Calculated properties

Within DFT-PBEsol, Au$_{3}$Cu$_{2}$ (Immm, orthorhombic) is found to have a lattice constant a of 2.878 Å, a lattice constant c of 15.11 Å, a density of 16.11 g/cm³ and a mean distance to the nearest neighbour of 2.651 Å. HfMgN$_{4}$Sc$_{2}$ (P2/m, monoclinic) (+1% uniaxial strain along [100]) was studied in DFT-r2SCAN, where its lattice constant a equals 5.517 Å, its lattice constant b equals 3.176 Å, its lattice constant c equals 5.478 Å, its density equals 6.394 g/cm³, its mean distance to the nearest neighbour equals 2.229 Å and its shortest distance from Sc to its first shell of neighbours equals 2.225 Å. Within DFT-r2SCAN, BeMgSe$_{6}$Zn$_{4}$ (P3m1, trigonal) is found to have a lattice constant a of 3.979 Å, a lattice constant c of 19.59 Å, a density of 4.752 g/cm³ and a mean distance to the nearest neighbour of 2.407 Å. Hf$_{2}$SSe$_{5}$Ti (Cm, monoclinic) (at 3 GPa) was studied in r2SCAN+D3(BJ), where its lattice constant a equals 13.24 Å, its lattice constant b equals 3.620 Å, its lattice constant c equals 8.561 Å, its density equals 6.962 g/cm³, its mean distance to the nearest neighbour equals 2.551 Å and its shortest distance from Se to its first shell of neighbours equals 2.538 Å. Within DFT-r2SCAN, Cd$_{2}$Hg$_{2}$SeTe$_{3}$ (P3m1, trigonal) is found to have a lattice constant a of 4.573 Å, a lattice constant c of 14.98 Å, a density of 6.660 g/cm³ and a mean distance to the nearest neighbour of 2.778 Å. Within HSE06+D3, S (elemental sulfur) (C222$_{1}$, orthorhombic) is found to have a lattice constant a of 5.431 Å, a lattice constant b of 8.502 Å, a lattice constant c of 4.861 Å, a density of 1.898 g/cm³, a mean distance to the nearest neighbour of 2.005 Å and a mean distance from S to its nearest neighbour of 2.005 Å. Measurements on S (S8 molecular solid, Fddd) find a density of 2.07 g/cm³ (298 K). Within DFT-r2SCAN, SrTiO$_{3}$ (strontium titanium trioxide) (R-3, rhombohedral) is found to have a lattice constant a of 5.378 Å, a lattice constant c of 15.84 Å, a density of 4.608 g/cm³, a mean distance to the nearest neighbour of 1.999 Å, a shortest distance from Ti to its first shell of neighbours of 1.893 Å and a longest distance from Ti to its first shell of neighbours of 2.088 Å. Experimentally, SrTiO3 (Pm-3m) has a density of 5.13 g/cm³ (synthetic). Within r2SCAN+D3(BJ), GePbS$_{6}$Se$_{2}$Zr$_{2}$ (Cm, monoclinic) is found to have a lattice constant a of 14.25 Å, a lattice constant b of 3.684 Å, a lattice constant c of 10.82 Å, a density of 4.753 g/cm³, a mean distance to the nearest neighbour of 2.387 Å and a β of the conventional cell of 90.42 °.